gas-phase dissociative electron attachment e⁻ + IrMe3 → IrMe2⁻ + CH3 / ωB97M-V//ωB97X-D3(BJ) (remark: not checked against measurements; a ground state's spin is unsure) / thermodynamic threshold energy at 0 K: 1.74 eV